- FeZn<sub>15</sub> in P-6m2: r²SCAN largest spin moment within a sphere 2.71 μB